DFT results

HfSnS2Se2 (P2/m, #10), ultrathin sheet, layer count 1
functional: r2SCAN+D3(BJ)
average nearest-neighbour interatomic distance: 2.599 Å
vertical height h between the lowest and highest atoms: 3.199 Å
lattice constant a: 3.701 Å
unit cell dimension b: 6.525 Å